## YRuGa3 in #221, relaxed using the r2SCAN functional
r2SCAN with spin–orbit coupling + Boltzmann transport with a constant mean free path results
remark: not checked against measurements
transverse ordinary magnetoresistance Δρ/ρ0 (three-axis mean, B × mean free path = 100 T·nm): 2.0 %
transverse ordinary magnetoresistance Δρ/ρ0 (three-axis mean, B × mean free path = 1000 T·nm): 46 %
longitudinal Lorentz-force magnetoresistance Δρ/ρ0 (three-axis mean, B × mean free path = 100 T nm): 0.67 %
longitudinal Lorentz-force magnetoresistance Δρ/ρ0 (three-axis mean, B × mean free path = 1000 T nm): 11 %

## Ca2Ni12As7 in P-6, r2SCAN structure
r2SCAN with spin–orbit coupling + Boltzmann transport with a constant mean free path results
remark: not checked against measurements
transverse ordinary magnetoresistance Δρ/ρ0 (three-axis mean, B × mean free path = 100 T·nm): 2.7 %
transverse ordinary magnetoresistance Δρ/ρ0 (three-axis mean, B × mean free path = 1000 T·nm): 78 %
longitudinal Lorentz-force magnetoresistance Δρ/ρ0 (three-axis mean, B × mean free path = 100 T nm): 1.5 %
longitudinal Lorentz-force magnetoresistance Δρ/ρ0 (three-axis mean, B × mean free path = 1000 T nm): 30 %

## LiZrSe2 in #164, relaxed using the r2SCAN functional
PBEsol + Boltzmann transport with a constant mean free path results
remark: not checked against measurements; the lattice has imaginary phonons at 295 K in one or more functionals
transverse ordinary magnetoresistance Δρ/ρ0 (three-axis mean, B × mean free path = 100 T·nm): 0.38 %
transverse ordinary magnetoresistance Δρ/ρ0 (three-axis mean, B × mean free path = 1000 T·nm): 18 %
longitudinal Lorentz-force magnetoresistance Δρ/ρ0 (three-axis mean, B × mean free path = 100 T nm): 0.14 %
longitudinal Lorentz-force magnetoresistance Δρ/ρ0 (three-axis mean, B × mean free path = 1000 T nm): 9.2 %

## YAl in #221, relaxed using the r2SCAN functional
r2SCAN + Boltzmann transport with a constant mean free path results
remark: not checked against measurements
transverse ordinary magnetoresistance Δρ/ρ0 (three-axis mean, B × mean free path = 100 T·nm): 0.66 %
transverse ordinary magnetoresistance Δρ/ρ0 (three-axis mean, B × mean free path = 1000 T·nm): 39 %
longitudinal Lorentz-force magnetoresistance Δρ/ρ0 (three-axis mean, B × mean free path = 100 T nm): 0.070 %
longitudinal Lorentz-force magnetoresistance Δρ/ρ0 (three-axis mean, B × mean free path = 1000 T nm): 1.1 %

## beta-Pd2As, relaxed using the r2SCAN functional
HSE06 + Boltzmann transport with a constant mean free path results
remark: not checked against measurements
transverse ordinary magnetoresistance Δρ/ρ0 (three-axis mean, B × mean free path = 100 T·nm): 1.9 %
transverse ordinary magnetoresistance Δρ/ρ0 (three-axis mean, B × mean free path = 1000 T·nm): 55 %
longitudinal Lorentz-force magnetoresistance Δρ/ρ0 (three-axis mean, B × mean free path = 100 T nm): 0.77 %
longitudinal Lorentz-force magnetoresistance Δρ/ρ0 (three-axis mean, B × mean free path = 1000 T nm): 15 %

## Pd3TlH in #221, relaxed using the r2SCAN functional
PBEsol + Boltzmann transport with a constant mean free path results
remark: not checked against measurements
transverse ordinary magnetoresistance Δρ/ρ0 (three-axis mean, B × mean free path = 100 T·nm): 1.4 %
transverse ordinary magnetoresistance Δρ/ρ0 (three-axis mean, B × mean free path = 1000 T·nm): 59 %
longitudinal Lorentz-force magnetoresistance Δρ/ρ0 (three-axis mean, B × mean free path = 100 T nm): 0.31 %
longitudinal Lorentz-force magnetoresistance Δρ/ρ0 (three-axis mean, B × mean free path = 1000 T nm): 8.4 %

## Ca3Rh8B6 in #69, crystal structure from r²SCAN, cell edges a, b, c in order of increasing length
HSE06 + Boltzmann transport with a constant mean free path results
remark: not checked against measurements
transverse ordinary magnetoresistance Δρ/ρ0 (three-axis mean, B × mean free path = 100 T·nm): 2.0 %
transverse ordinary magnetoresistance Δρ/ρ0 (three-axis mean, B × mean free path = 1000 T·nm): 59 %
longitudinal Lorentz-force magnetoresistance Δρ/ρ0 (three-axis mean, B × mean free path = 100 T nm): 0.35 %
longitudinal Lorentz-force magnetoresistance Δρ/ρ0 (three-axis mean, B × mean free path = 1000 T nm): 6.9 %

## Ti5Ge3 in #193, relaxed using the r2SCAN functional
LAK + Boltzmann transport with a constant mean free path results
remark: not checked against measurements
transverse ordinary magnetoresistance Δρ/ρ0 (three-axis mean, B × mean free path = 100 T·nm): 1.2 %
transverse ordinary magnetoresistance Δρ/ρ0 (three-axis mean, B × mean free path = 1000 T·nm): 33 %
longitudinal Lorentz-force magnetoresistance Δρ/ρ0 (three-axis mean, B × mean free path = 100 T nm): 0.37 %
longitudinal Lorentz-force magnetoresistance Δρ/ρ0 (three-axis mean, B × mean free path = 1000 T nm): 9.4 %